At the DFT (PBEsol) level, orthorhombic lanthanum platinum gallium silicide LaPtGaSi (space group Cmcm) shows a bulk modulus B of 111 GPa.
According to DFT (PBEsol), rhombohedral magnesium indium hafnium oxide MgIn2HfO6 (space group R-3) (on the lattice of MgLa2HfO6) has a bulk modulus B of 98 GPa.
According to MACE-MPA-0 (machine-learned potential), monoclinic ZrSc5Ru8In2 intermetallic (space group P2/m) has a bulk modulus B of 143 GPa.
At the DFT (LDA) level, tetragonal BaAgSeF (space group P4/nmm) shows a bulk modulus B of 72 GPa.
At the PET-OMAD-S (machine-learned potential) level, orthorhombic ZnGaSnBi3 intermetallic (space group Imm2) shows a bulk modulus B of 39 GPa.
At the DFT (r2SCAN) level, tetragonal Pb2ZrO2Se2 (space group I4/mmm) shows a bulk modulus B of 86 GPa.
At the MACE-MPA-0 (machine-learned potential) level, monoclinic hafnium titanium chromium carbide HfTi2CrC4 (space group C2/m) shows a bulk modulus B of 255 GPa.
According to hybrid DFT (HSE06), cubic PtIn4 intermetallic (space group Im-3m) has a bulk modulus B of 66 GPa.
According to DFT (PBEsol), LiTlGeF6 (space group F-43m) has a bulk modulus B of 34 GPa.
According to hybrid DFT (HSE06), cubic manganese carbide Mn4C (space group Pm-3m) (on the lattice of Mn4N) has a bulk modulus B of 101 GPa.
At the PET-MAD-S 1.6+D3(BJ) (machine-learned potential) level, orthorhombic rubidium lithium zirconium telluride Rb2Li2ZrTe4 (space group C222) shows a bulk modulus B of 15 GPa.
According to DFT (PBEsol), orthorhombic iron titanium silicide FeTi2Si2 (space group Immm) has a bulk modulus B of 182 GPa.